Simulation summary

At the r2SCAN+rVV10 level, RhTc2O8 (C2/m) shows a first-neighbor distance r(Tc–O) of 1.72 Å and a first-neighbor distance r(Rh–O) of 1.98 Å.
At the GW (G0W0@r2SCAN) level, monoclinic Ba4TeSeS2 (P2/m, No. 10) shows a theoretical direct band gap of 3.27 eV, a renormalisation factor Z at the valence-band maximum of 0.78, a CBM quasiparticle weight Z of 0.81, a theoretical band gap with SOC of 3.11 eV and a theoretical smallest direct gap including spin–orbit coupling (SOC) of 3.11 eV.
According to r2SCAN+rVV10, monoclinic AuCsTe3 (C2/c, No. 15) has a G of 7.3 GPa, a Young's modulus of 19.3 GPa, a Poisson ratio (ν) of 0.32, a mass per unit volume of 6.31 g/cm3, a bulk modulus (K) of 17.3 GPa and an AU of 2.8.
At the DFT (r2SCAN) level, tetragonal GaNi9Mn2 (P4/mmm, No. 123) shows a reflectance at a wavelength of 450 nm of 59 %, a reflectance at a wavelength of 550 nm of 63 %, a reflectance at a wavelength of 633 nm of 62 % and a reflectance at a wavelength of 650 nm of 61 %.